Simulation summary

formula & case & functional & remark & result \\
\hline
amorphous SiO$_{2}$ with a surface OH density of 4.1 nm⁻² & C atom (in C6H16HfN2; bonded to 2 H, N and C; one of 2 alike) of the adsorbed product of the step O-H* + O-Hf(NEtMe)3* → (O)2Hf(NEtMe)2* + HNEtMe (earlier: Hf(NEtMe)4 binds at O-H and loses NEtMe as HNEtMe), surface coverage 0.69 nm⁻² & r²SCAN ΔSCF on r²SCAN+rVV10 geometries & not checked against measurements; one small patch, and a learned potential made the glass; the surface is metastable, as it has a lower form; the product may have lower forms & core-level C 1s binding-energy shift (relative to C bonded to 2 H, N and C in gaseous Hf(NEtMe)4) 0.20 eV; initial-state part of the C 1s shift (relative to C bonded to 2 H, N and C in gaseous Hf(NEtMe)4) 0.62 eV; final-state (screening) part of the C 1s shift (relative to C bonded to 2 H, N and C in gaseous Hf(NEtMe)4) -0.42 eV \\
bare monoclinic HfO2(001) & C atom (in C3H9Si; bonded to 3 H and Si; one of 3 alike) of reacted SiMe3Cl (split into C3H9Si (on O) and Cl (on Hf)), coverage 0.95 per nm² & PBEsol ΔSCF on r²SCAN+rVV10 geometries & not checked against measurements; the surface is metastable, as it has a lower form; other products may be lower & core-level C 1s binding-energy shift (relative to C bonded to 3 H and Si in gaseous SiMe3Cl) -0.83 eV \\
amorphous Al$_{2}$O$_{3}$ with a surface OH density of 7.2 nm⁻² & C atom (in C2H5; bonded to 2 H and C, and to Al of the surface) of reacted ZnEt2 (split into C2H5Zn (on O) and C2H5 (on Al)), surface coverage 0.45 nm⁻² & r²SCAN ΔSCF on r²SCAN+rVV10 geometries & not checked against measurements; one small patch, and a learned potential made the glass; the surface is metastable, as it has a lower form; other products may be lower & core-level C 1s binding-energy shift (relative to C bonded to 2 H, C and Zn in gaseous ZnEt2) -1.42 eV; initial-state part of the C 1s shift (relative to C bonded to 2 H, C and Zn in gaseous ZnEt2) -0.84 eV; final-state (screening) part of the C 1s shift (relative to C bonded to 2 H, C and Zn in gaseous ZnEt2) -0.58 eV \\
Si(100)-(2×1), with one OH and one H on each dimer, and every OH on the same side of the row & C atom (in a molecule with no bond to the surface; bonded to H, O and 2 C) of intact adsorbed iPrOH, coverage 0.85 per nm² & HSE06 ΔSCF on r²SCAN+rVV10 geometries & not checked against measurements & core-level C 1s binding-energy shift (relative to C bonded to H, O and 2 C in gaseous iPrOH) -1.30 eV \\
Ru(0001) with one hcp-bound O atom per four top-layer Ru atoms (2×2 periodicity) & C atom (in C6H6, which has no bond to the surface; bonded to H and 2 C; one of 6 alike) of reacted Mo(C6H6)2 (split into C6H6Mo (on O and Ru) and C6H6 (with no bond to the surface)), surface coverage 0.99 nm⁻² & PBEsol ΔSCF on r²SCAN+rVV10 geometries & not checked against measurements; other products may be lower; a charge-transfer final state, so the main line may lie higher & core-level C 1s binding-energy shift (relative to C bonded to H, 2 C and Mo in gaseous Mo(C6H6)2, after adding the adsorbate-free surface's work function) -0.39 eV \\
SiO2 on the polar faces of 4H-SiC (model 4) & C atom (bonded to 1 H at 1.11 Å and 3 Si at 1.82 to 1.86 Å; bonded to the added H; 1.4 Å into the 4H-SiC from the interface at the Si face (0001) of 4H-SiC) at a regular C-C bond with added H (charge 0; spin moment 1 μB; 1.0 Å into the 4H-SiC from the interface at the Si face (0001) of 4H-SiC) in a stack & PBEsol ΔSCF on HSE06 geometries & atoms' shifts narrowly missed their lab check; one small model of the interface; the mean of any spin-split line; the passivant doesn't stay bonded at the defect; the named bond stays whole, and another breaks & core-level C 1s binding-energy shift (relative to the mean line inside the 4H-SiC without the defect) -0.39 eV \\
clean Mo(110) & C atom (in C6H6N; bonded to N and 2 C, and to Mo of the surface) of the adsorbed product of the step aniline → NHPh* + H* (aniline dissociates at a bond to H), surface coverage 0.89 nm⁻² & PBEsol ΔSCF on r²SCAN+rVV10 geometries & not checked against measurements; the product may have lower forms & core-level C 1s binding-energy shift (relative to C bonded to N and 2 C in gaseous aniline, after adding the adsorbate-free surface's work function) -1.34 eV \\